Calculated properties

Co(OAc) + rearranged OAc⁺ + 2e⁻ channel in the electron ionization of gas-phase Co(OAc)₂; PBE0-D3(BJ)//ωB97X-D3(BJ) (remark: not checked against measurements); reaction threshold energy from thermochemistry at 0 K: 12.61 eV
the gas-phase dissociative electron attachment e⁻ + TiCl3I → TiCl2I⁻ + Cl; B2GP-PLYP-D3(BJ)//ωB97X-D3(BJ) (remark: not checked against measurements); reaction threshold energy from thermochemistry at 0 K: 1.92 eV
gas-phase dissociative electron attachment e⁻ + ZnEtBr → ZnBr + C2H5⁻; r2SCAN-D4//ωB97X-D3(BJ) (remark: not checked against measurements); reaction threshold energy from thermochemistry at 0 K: 3.11 eV
gas-phase dissociative ionization e⁻ + InH2(NHtBu) → InH2 + NHtBu⁺ (rearranged) + 2 e⁻; r2SCAN-D4//ωB97X-D3(BJ) (remark: not checked against measurements); reaction threshold energy from thermochemistry at 0 K: 7.83 eV
the gas-phase dissociative ionization e⁻ + SeMe(SH) → SeMe + SH⁺ + 2 e⁻; CCSD(T)//ωB97X-D3(BJ) (remark: not checked against measurements); reaction threshold energy from thermochemistry at 0 K: 12.71 eV
gas-phase dissociative electron attachment e⁻ + Si(nPr) → Si⁻ + nPr; PBE0-D3(BJ)//ωB97X-D3(BJ) (remark: not checked against measurements); reaction threshold energy from thermochemistry at 0 K: 1.36 eV
the gas-phase dissociative ionization e⁻ + AsOCl2 → AsCl2⁺ + O + 2 e⁻; B2GP-PLYP-D3(BJ)//ωB97X-D3(BJ) (remark: not checked against measurements); reaction threshold energy from thermochemistry at 0 K: 11.73 eV
the gas-phase dissociative electron attachment e⁻ + SiHEt2 → SiHEt + C2H5⁻; ωB97M-V//ωB97X-D3(BJ) (remark: not checked against measurements); reaction threshold energy from thermochemistry at 0 K: 2.68 eV
CrI₂ + I⁺ + 2e⁻ channel in the electron ionization of gas-phase CrI₃; CCSD(T)//ωB97X-D3(BJ) (remark: not checked against measurements; a large triples correction; includes a large, rough spin-orbit shift); reaction threshold energy from thermochemistry at 0 K: 11.82 eV
gas-phase electron-impact dissociative ionization e + SiFI₃ → SiI₃⁺ + F + 2e; CCSD(T)//ωB97X-D3(BJ) (remark: not checked against measurements); reaction threshold energy from thermochemistry at 0 K: 13.36 eV
gas-phase ion-pair formation e⁻ + GaCl(NMe2) → GaCl⁻ + NMe2⁺ + e⁻; B2GP-PLYP-D3(BJ)//ωB97X-D3(BJ) (remark: not checked against measurements; a ground state's spin is unsure; the ion is taken intact, though it has a lower isomer); reaction threshold energy from thermochemistry at 0 K: 9.56 eV
gas-phase dissociative ionization e⁻ + AsH2(NEtMe) → AsH(NEtMe)⁺ + H + 2 e⁻; r2SCAN-D4//ωB97X-D3(BJ) (remark: not checked against measurements); reaction threshold energy from thermochemistry at 0 K: 9.41 eV
gas-phase dissociative electron attachment e⁻ + AuMe(PF3) → Au(PF3) + CH3⁻; PBE0-D3(BJ)//ωB97X-D3(BJ) (remark: not checked against measurements); reaction threshold energy from thermochemistry at 0 K: 3.34 eV
gas-phase dissociative electron attachment e⁻ + RhMe(CO)4 → Rh(CO)4 + CH3⁻; B2GP-PLYP-D3(BJ)//ωB97X-D3(BJ) (remark: not checked against measurements); reaction threshold energy from thermochemistry at 0 K: 2.14 eV
the gas-phase dissociative electron attachment e⁻ + NbO(NH2)3 → NbO(NH2)2⁻ + NH2; PBE0-D3(BJ)//ωB97X-D3(BJ) (remark: not checked against measurements; a structure keeps a stray imaginary mode); reaction threshold energy from thermochemistry at 0 K: 3.44 eV
the gas-phase dissociative electron attachment e⁻ + GeH(NH2)3 → Ge(NH2)3⁻ + H; r2SCAN-D4//ωB97X-D3(BJ) (remark: not checked against measurements); reaction threshold energy from thermochemistry at 0 K: 1.87 eV
gas-phase dissociative electron attachment e⁻ + SiH2F(NsBu2) → SiH2F + NsBu2⁻; r2SCAN-D4//ωB97X-D3(BJ) (remark: not checked against measurements); reaction threshold energy from thermochemistry at 0 K: 3.05 eV
gas-phase dissociative electron attachment e⁻ + AlMe2(NMe2) → AlMe2⁻ + NMe2; r2SCAN-D4//ωB97X-D3(BJ) (remark: not checked against measurements); reaction threshold energy from thermochemistry at 0 K: 3.06 eV
neutral H loss channel in DEA to gaseous HSCH₂CH₂SH leaving HSCHCH₂SH⁻ as a loosely bound complex, parent molecule: 1,2-ethanedithiol; ωB97M-V//ωB97X-D3(BJ) (remark: not checked against measurements); reaction threshold energy from thermochemistry at 0 K: 1.56 eV
gas-phase dissociative ionization e⁻ + InCl(OtBu) → In(OtBu) + Cl⁺ + 2 e⁻; ωB97M-V//ωB97X-D3(BJ) (remark: not checked against measurements); reaction threshold energy from thermochemistry at 0 K: 15.05 eV
gas-phase dissociative electron attachment e⁻ + c-C4F8O → C4F7O (SMILES F[C]1OC(F)(F)C(F)(F)C1(F)F) + F⁻, parent molecule: octafluorotetrahydrofuran; ωB97M-V//ωB97X-D3(BJ) (remark: not checked against measurements); reaction threshold energy from thermochemistry at 0 K: 1.88 eV
GeO + Cl⁺ + 2e⁻ channel in the electron ionization of gas-phase GeOCl; r2SCAN-D4//ωB97X-D3(BJ) (remark: not checked against measurements); reaction threshold energy from thermochemistry at 0 K: 14.73 eV
gas-phase ion-pair formation e⁻ + WOCl4(NCMe) → WCl4(NCMe)⁺ + O⁻ + e⁻, NCMe: acetonitrile; r2SCAN-D4//ωB97X-D3(BJ) (remark: not checked against measurements); reaction threshold energy from thermochemistry at 0 K: 11.72 eV
the gas-phase dissociative ionization e⁻ + Hf(OH)4 → Hf(OH)3⁺ + OH + 2 e⁻; PBE0-D3(BJ)//ωB97X-D3(BJ) (remark: not checked against measurements); reaction threshold energy from thermochemistry at 0 K: 11.89 eV